First-principles data

crystal & symmetry & method & remark & enthalpy of mixing ΔH_mix from the R-3 end members Ba2ScBiO6 and Sr2ScBiO6 [meV/atom] \\
\hline
BiScSrBaO6 & R3, rhombohedral & CAM-B3LYP & doubtful: it includes the strain energy of another functional's geometry & 11.38 \\